DFT-r2SCAN predicts that magnesium indium antimonide (Mg$_{5}$InSb$_{4}$) (space group Cm, no. 8) has a volume per atom of 27.0 Å^3/atom.
DFT-r2SCAN predicts that the (100) surface of InAlAs2 (space group Pna21) has a γ$_{surf}$ of 0.62 J/m2.
DFT-r2SCAN predicts that zirconium tantalum nitride (Zr$_{4}$TaN$_{5}$) (space group I4/mmm, no. 139) has a volume per atom of 11.8 Å^3/atom.
DFT-HSE06 predicts that ST12 Ge has a calculated VBM–CBM gap of 0.95 eV.
DFT (LDA) gives a dilute Cu solute in Ta3V2BeSi3 (space group P63/mcm) a Cu solution energy E$_{sol}$ of 1.17 eV, a heat of solution of copper at its solubility limit of 1.28 eV, a V(cell with one Cu solute) − V(pristine cell) of -0.2 Å^3 and an excess of the dissolution enthalpy at saturation over its element-referenced value of 0.11 eV.
r2SCAN+rVV10 predicts that the (111) surface of K2NH2 (space group C2) has a γ$_{surf}$ of 0.11 J/m2.
the study of adsorption in HSE06 (starting from r2SCAN's structures) gives the (10-110) surface of Ti5CN4 (space group R-3m) an energy of hydrogen adsorption with the Heyd–Scuseria–Ernzerhof (HSE06) functional of 0.17 eV, an energy of chlorine adsorption with the Heyd–Scuseria–Ernzerhof (HSE06) functional of -1.57 eV and a difference in adsorption energies (H minus Cl) at the HSE06 level of 1.73 eV.
DFT-r2SCAN gives 15R-SiC (space group R3m) (anion: C) a hydrolysis reaction energy ΔE for CH$_{4}$ generation of -2.06 eV per H₂O.
DFT-r2SCAN predicts that a neutral oxygen-site vacancy (VO) in Ca4Ga2PaTaO12 (space group P-1) (O-rich) has a formation energy of 5.84 eV.
DFT-r2SCAN gives NdAsO$_{3}$ (space group Pnma, no. 62) (remark: without LO-TO splitting) a highest phonon wavenumber at q = 0 (without LO–TO splitting) of 708 cm-1.
DFT-r2SCAN gives V3Cr3C (space group Fd-3m) a volume per atom of 11.4 Å^3/atom.
DFT-r2SCAN predicts that the neutral Ni vacancy in intermetallic W$_{2}$NiPt$_{3}$ (space group Pm, no. 6) (μ_Ni at the Ni-rich limit) has a formation energy of 1.71 eV.